orthorhombic zinc silicate (Zn₂SiO₄) [Pbam], (010) facet, 4.7 Å thick layer | DFT-PBEsol | E_surf: 1.08 J m-2
monoclinic CoNiSi₄ (cobalt nickel silicide) [C2/m] | DFT (LDA) | calculated energy gap: 0.00 eV
KI [Fm-3m] | DFT (LDA) | calculated energy gap: 3.68 eV [expt.: band gap 6.17 eV]
zinc oxide (ZnO), neutral native Zn interstitial (Znᵢ), 36-atom simulation cell, Zn-rich chemical potentials | PET-OMat-S (machine-learned potential) | formation energy E_f: 3.68 eV
monoclinic TiVSi₄ (titanium vanadium silicide) [P2/c], (001) facet, 11.5 Å thick layer | MS2 | E_vac − E_F: 4.76 eV
In2NP [Pmc21], (110) surface, 10.0 Å film | r²SCAN+D4 | ionization energy: 5.43 eV
Mg3ZnS3Se [Amm2] | MACE-MPA-0+D3(BJ) (machine-learned potential) | formation enthalpy: -1.28 eV/atom
In2GaP2Sb [P3m1] | DFT-PBEsol | lattice constant a: 4.195 Å | unit cell dimension c: 10.40 Å
hexagonal zinc selenide, substitutional As on the Se site (As_{Se}), +2% biaxial strain in the (0001) plane, 1/18 doping | DFT-PBE | lattice constant a: 4.131 Å | unit cell dimension c: 6.569 Å | mean dopant–neighbour distance over the 4 closest atoms: 2.441 Å | relative change in volume per atom: 0.051 %
nickel germanide (NiGe), (100) surface slab, ~8 Å thick, outermost Ge replaced by Si | PBE+SOC | calculated energy gap: 0.00 eV
monoclinic cadmium metastannate (CdSnO₃) [C2/m] | DFT-PBE (remark: doubtful) | directionally averaged hole effective mass (harmonic mean): 1.395 m_e
tetragonal CsRbSnI₂Br₄ [I4̄m2] | DFT (LDA) | formation enthalpy: -1.47 eV/atom